Computed values

| formula | space group | functional | formation energy [eV/atom] |
|---|---|---|---|
| Hf4AuHgC2 | P-6m2 | PET-OMAD-S (machine-learned potential) | -0.75 |